{"formula": "HoCrO3", "sg": "Pnma", "case": "element: O", "xc": "r2SCAN, initial state alone", "mean initial-state O 1s core-level binding energy [eV]": 527.88, "initial-state ΔE_B of O 1s (max − min over sites) [eV]": 0.04}
{"formula": "AgTe₅(110) slab", "sg": "Cmcm, No. 63", "xc": "r2SCAN", "remark": "perhaps lowered by a distortion", "surface energy γ [J/m2]": 0.2}
{"formula": "NbSi", "sg": "Cmcm, No. 63", "xc": "PBEsol", "ΔH_f [eV/atom]": -0.6}
{"formula": "BaGe₂O₅", "sg": "Cmce, No. 64", "case": "Ba-site vacancy (V_{Ba})", "xc": "r2SCAN, against HSE06's band edges", "ionization energy of the deepest defect level, measured from the nearer band edge [eV]": 1.44}
{"formula": "Zr₂CoP(012) slab", "sg": "P2₁/m, No. 11", "case": "NSP calculation", "xc": "PBEsol", "surface energy γ [J/m2]": 1.8}
{"formula": "sulvanite Cu3NbSe4", "sg": "P-43m", "xc": "r2SCANh", "mean atomic volume [Å³ per atom]": 23}
{"formula": "Sc₂GeO₂", "sg": "I4/mmm, No. 139", "xc": "r2SCAN+rVV10", "B_0 [GPa]": 86}
{"formula": "ErFe₃Co₂", "sg": "P6/mmm, No. 191", "xc": "r2SCAN", "remark": "4f moments left out", "magnetic moment [μ_B/atom]": 1.8}